* NiSc (Cmcm, orthorhombic): DFT-HSE06 lowest optical phonon at the zone centre (negative if imaginary) 144.9 cm⁻¹
* TiSn (P63/mmc, hexagonal), constrained to the TiGe lattice: HISS lowest optical phonon at the zone centre (negative if imaginary) 168.7 cm⁻¹
* MnCo3 (R-3m): SevenNet-l3i5 (machine-learned potential) lowest optical phonon at the zone centre (negative if imaginary) 98.53 cm⁻¹
* NbRuPtAl (I-4m2, tetragonal): DFT-PBEsol lowest optical phonon at the zone centre (negative if imaginary) 129.2 cm⁻¹
* BaSi6N8O (Imm2, orthorhombic): DFT-r2SCAN lowest optical phonon at the zone centre (negative if imaginary) 76.08 cm⁻¹, mean electronic relative permittivity 3.974, long-wavelength refractive index (mean over directions) 1.993
* TaVRu2 (P4/mmm, tetragonal): DFT (LDA) lowest optical phonon at the zone centre (negative if imaginary) 101.3 cm⁻¹
* InAl2N3 (I-4m2), -1.5% uniaxial strain along [110]: DFT-PBEsol lowest optical phonon at the zone centre (negative if imaginary) 154.5 cm⁻¹, mean lattice thermal conductivity at 300 K 90.63 W/(m K), lattice thermal conductivity across the c axis at 300 K 111.3 W/(m K), mean lattice thermal conductivity at 300 K with a single isotope of each element 91.22 W/(m K)
* Zr4AgZn (P4/mmm, tetragonal): MACE-MPA-0 (machine-learned potential) lowest optical phonon at the zone centre (negative if imaginary) 74.14 cm⁻¹
* Mn2FeSn3 (Cmmm, orthorhombic): DFT-r2SCAN (remark: doubtful) lowest optical phonon at the zone centre (negative if imaginary) 84.42 cm⁻¹
* Pb2Ge3 (Imma, orthorhombic): DFT-PBEsol lowest optical phonon at the zone centre (negative if imaginary) 10.35 cm⁻¹
* Ra2LaMoO6 (Fm-3m, cubic), -1% (001) biaxial strain: DFT-PBEsol lowest optical phonon at the zone centre (negative if imaginary) -70.32 cm⁻¹
* K3F2Br (Immm, orthorhombic): SG4 lowest optical phonon at the zone centre (negative if imaginary) 46.63 cm⁻¹, mean electronic relative permittivity 2.211, long-wavelength refractive index (mean over directions) 1.487